## cubic ZrNi₄Zn intermetallic (F4̄3m, #216)
LDA results
electronic density of states near the Fermi level (within about 0.4 eV): 0.669 states/eV per atom

## rhombohedral HfZrCN (R3m, #160), point defect S_C, 1 out of 7
LAK results
electronic density of states near the Fermi level (within about 0.4 eV): 0.228 states/eV per atom